Calculated properties

a regular Ga-O bond near the interface of amorphous HfO2 on amorphous InGa3Zn2O8, 2.2 Å into the amorphous InGa3Zn2O8 from interface 1, total charge 0, reaction: Ga-O + H2 → Ga-H + H-O by RPBE + transition-state theory with a kT/h prefactor (remark: one path at one site in one model; the bonds that change differ from those named; not checked against measurements) → common logarithm of the forward rate coefficient in s⁻¹, with zero-point correction, at 125 °C -4.4, common logarithm of the forward rate coefficient in s⁻¹, with zero-point correction, at 400 °C 2.9, log10 k_r (s⁻¹, ZPE-corrected, T = 125 °C) -1.9, log10 k_r (s⁻¹, ZPE-corrected, T = 400 °C) 4.4
the gas-phase ligand exchange Al(CH3)2Cl + SiH3N(CH3)2 → Al(N(CH3)2)(CH3)Cl + SiH3CH3 by transition-state theory with Eckart tunneling on PBE0-D3(BJ)//ωB97X-D3(BJ) (remark: not checked against measurements; overstated, as the saddle lies below the reactants) → log10 of the high-pressure-limit rate constant (cm³ molecule⁻¹ s⁻¹) at 100 °C -17.1, log10 of the high-pressure-limit rate constant (cm³ molecule⁻¹ s⁻¹) at 200 °C -17.0, log10 of the high-pressure-limit rate constant (cm³ molecule⁻¹ s⁻¹) at 300 °C -16.9, log10 of the high-pressure-limit rate constant (cm³ molecule⁻¹ s⁻¹) at 400 °C -16.8
Hf₀.₅Zr₀.₅O₂ in space group Pca2₁ (No. 29), (111) film, +3% biaxial strain, Hf₁₆Zr₁₆O₆₄ SQS cell, single domain, axis 1 = long axis, axis 3 ∥ P (fluorite reference) by LDA (remark: not checked against measurements) → substrate-clamped piezoelectric constant d33,f in the out-of-plane direction 0.31 pm/V
amorphous InGaZnO_x (In/Ga/Zn molar ratio 5/1/3), Ga atom (bonded to 4 O; 3.35 Å from the defect) at an O vacancy holding one H (charge +1; as H on metal; the missing O was bonded to 1 Ga and 2 Zn; nearest metals Ga at 1.9 Å, Zn at 2.0 Å, Zn at 2.3 Å, In at 3.0 Å and Ga at 3.4 Å) by LAK on r²SCAN geometries (remark: such values missed their lab check; a learned potential made the glass) → NQCC C_Q for Ga-71 18.7 MHz
H/Ru(0001) (1 ML, fcc hollow), N atom (in C8H25MoN4; bonded to H, 2 C and Mo) of reacted Mo(NMe2)4 (turned into C8H25MoN4 (with H from the slab, on Ru)), adsorbed at an areal density of 0.99/nm² by r²SCAN+rVV10 (remark: other products may be lower) → N-H bond distance 1.03 Å, N-C bond distance 1.47 Å, N-Mo bond distance 2.44 Å, z − z(top heavy atom of the adsorbate-free surface) 3.3 Å
Mo((CH3)3CN)2(CH3NCH2)(N(CH3)2) adsorbed on Mo(111) by r²SCAN+rVV10//rev-vdW-DF2 (remark: the same calculation in rev-vdW-DF2 missed its lab check) → E_form using solid Mo and CH₄, NH₃ and H₂ gases as references 6.19 eV
antipolar orthorhombic (Pbca) Hf0.5Zr0.5O2 with Ga on 6.25% of the cation sites and compensating vacancies on 1.56% of the O sites, clamped to the polar phase's (001) plane at +1% biaxial strain, in its own lowest orientation, one quasi-random Hf15Zr15Ga2O63 cell by r²SCAN+rVV10 → effective coordination number of Ga 4.9, mean bond distance of Ga to its bonded neighbours 1.985 Å, effective coordination number of Hf 6.8, mean bond distance of Hf to its bonded neighbours 2.139 Å, effective coordination number of Zr 6.6, mean bond distance of Zr to its bonded neighbours 2.147 Å
silicon (Si), substitutional B adjacent to substitutional N, charge -1, spin 1/2, about C3v symmetry, nucleus: Si with 4 Si at 2.36 Å, 5.59 Å from the atom with the most spin, mean of 3 alike by HSE (remark: sensitive to the k-mesh; the isotropic part lacks core polarization) → ²⁹Si Fermi contact term -29.1 MHz, ²⁹Si anisotropic HFCC A_aniso (A∥ = A_iso + 2A_aniso) -1.56 MHz